First-principles data

| formula | symmetry | case | theory | remark | result |
|---|---|---|---|---|---|
| Br2I2Sn | C2/c | - | r2SCAN+rVV10 | - | iodine loss energy referenced to the elemental solid 0.18 eV per I atom; relative mass loss Δm/m0 for the first I removal step 47.7 % |
| I3InSr | Cmcm | - | r2SCAN+rVV10 | the crystal is unstable | iodine loss energy referenced to the elemental solid 0.92 eV per I atom |
| Br2GeI2 | C2/c | - | r2SCAN+rVV10 | the crystal is unstable | iodine loss energy referenced to the elemental solid 0.24 eV per I atom |
| BaI3K | R3c | species: I | r2SCAN+rVV10 | - | iodine loss energy referenced to the elemental solid 3.14 eV per I atom; relative mass loss Δm/m0 for the first I removal step 45.6 % |